r2SCAN+D3(BJ) predicts that I2PdSe6 [No. 2] has an enthalpy of formation of -0.2 eV atom⁻¹.

r²SCAN gives substitutional Ge on the Sn site (GeSn) in chalcopyrite cadmium tin phosphide (1/10 substitution) a unit cell dimension a of 5.913 angstrom, a c of 11.53 angstrom, a mean dopant-site bond length (CN = 4) of 2.355 angstrom and a volume change per atom of -1.234 %.

BEEF-vdW gives B6CaCr2 [No. 71] a DOS near EF (about ±0.4 eV) of 0.444 states/eV per atom.

AM05 predicts that substitutional Pt on the Co site (PtCo) in Al6CoRh2Ru3 [No. 65] (1/4 substitution) (remark: doubtful: it includes the strain energy of another functional's geometry) has a substitution energy E_sub of -1.3 eV.

HSE06 gives NbMoAl6 [C2/m] a net magnetization of 0.1 μB/atom.

vdW-DF gives a (001) surface slab of Nb2W (film thickness ~10 Å) an E_vac − EF of 3.1 eV.

r²SCAN gives AuCu6In2 [No. 12] an average distance d_avg from Cu to the 12 nearest atoms of 2.709 angstrom.

HSE06 predicts that a (100) surface slab of Ir8Mo (~8 Å thick ({110} of the parent cubic lattice), outermost Ir replaced by Pd) (remark: doubtful) has a DOS near EF (about ±0.2 eV) of 0.788 states/eV per atom.

BLYP gives the (100) surface of LaCuCoP2 [I-4m2] (5.9 Å film) (remark: doubtful: it includes the strain energy of another functional's geometry) a γ_surf of 0.9 J/m^2.

vdW-DF2 gives a sheet of MgS2C2O6F6 [R-3] (1 layer) (remark: doubtful) a harmonic average of the effective mass of holes over crystal directions of 6.155 mₑ.

PBEsol gives Li substituting for Si (site 1 of 2) in coesite (SiO2) [C2/c] (1 in 8) a cell spin magnetic moment of 3 μB and a largest single-site spin moment (m_max) of 0.570 μB.

r2SCAN+D3(BJ) gives an isolated sheet of Hf2S4Se2Zr [No. 8] (2 monolayers) a computed direct gap Eg,dir of 1.225 eV.

BLYP gives neutral antisite Sn on the Hf sublattice (SnHf) (13-fold site) in Hf6RhSn2 [No. 189] (27-atom simulation cell) a DOS near EF (about ±0.4 eV) of 0.807 states/eV per atom.

MACE-MPA-0 (machine-learned potential) gives CoFe3Ni5Pt [No. 6] a bulk modulus of 201 GPa.

r²SCAN predicts that a neutral Mg vacancy defect (VMg) (11-fold site) in In2Mg4N [No. 141] (28-atom simulation cell) has a DOS near EF (about ±0.4 eV) of 0.247 states/eV per atom.

HSE06 gives the (110) surface of CaLa2Pd [Pnma] (9.0 Å film) an E_vac − EF of 2.7 eV.

PBEsol gives CsMgNaO2 [No. 15] an atomic volume of 17 Å^3/atom.

vdW-DF-C09 gives the (100) surface of SrPd2InSn [P4/nmm] (9.3 Å film) (remark: doubtful: it includes the strain energy of another functional's geometry) a γ_surf of 1.1 J/m^2.

PET-MAD-S 1.6 (machine-learned potential) predicts that InPSr [No. 129] has a Voigt–Reuss–Hill shear modulus of 24.70 GPa, a Hill Young's modulus EH of 60.99 GPa, an elastic constant C11 of 67.22 GPa, an elastic constant C12 of 37.70 GPa, an elastic constant C13 of 11.67 GPa and an elastic constant C33 of 88.16 GPa.

r²SCAN gives a neutral Ga interstitial in GaAl3As2Sb2 [P-4m2] (32-atom cell) a greatest distance moved by any host atom of 0.158 angstrom.

LAK gives substitutional Pb on the Ti site (PbTi) in C15 Co2Ti (1/8 substitution) (remark: doubtful: it includes the strain energy of another functional's geometry) a substitution energy E_sub of 2.5 eV.

r2SCAN+D3(BJ)-ATM predicts that Hf3N8Sc5 [No. 166] has a DOS near EF (about ±0.4 eV) of 0.188 states/eV per atom.

PET-OMat-S (machine-learned potential) predicts that the (010) facet of AlN6Sc2Y3 [No. 12] (9.8 Å slab) has a γ_surf of 1.9 J/m^2.

rev-vdW-DF2 predicts that Sb8TeSe2 [C2/m] has an atomic volume of 30 Å^3/atom.

SevenNet-l3i5 (machine-learned potential) gives CrCuTe8Ti3 [No. 160] a Voigt–Reuss–Hill shear modulus of 13.45 GPa, a Hill Young's modulus EH of 35.93 GPa, a max. Γ phonon freq. (computed cell) of 245.1 cm⁻¹, an E_mix (ref. Ti4CuTe8 and Cr4CuTe8, both F-43m) of 1.863 meV/atom, an isotropic Poisson ratio (VRH) of 0.336 and a polycrystalline P-wave velocity of 2.989 km s⁻¹.

PET-OMAD-S (machine-learned potential) gives the (001) facet of AlBTa [No. 63] (6.2 Å slab) a γ_surf of 2.8 J/m^2.

r2SCAN+SOC predicts that substitutional In on the Au site (InAu) in AuO2Pd [No. 194] (1/8 substitution) has a substitution energy E_sub of -1.1 eV.

HSE03 gives a (010) film of SrAg2In5 (about 12 Å thick (on the ordered crystal's own axes), with Tl for the outermost In) (remark: doubtful) a DOS near EF (about ±0.2 eV) of 0.408 states/eV per atom.

HSE06 gives Br5Cs2Ni [No. 107] a net magnetization of 0.1 μB/atom.

r²SCAN gives a neutral Zr-on-Ge antisite in ZrGe2Si3N8 [Imm2] (28-atom cell) an average outward relaxation of the first-neighbor shell around the defect of 0.122 angstrom and a greatest distance moved by any host atom of 0.169 angstrom.

r²SCAN gives PbSc [No. 62] a DOS near EF (about ±0.4 eV) of 0.634 states/eV per atom.

MACE-MPA-0 (machine-learned potential) gives the (11-20) facet of AlAs2Ga4P3 [No. 160] (7.8 Å slab) a γ_surf of 0.7 J/m^2.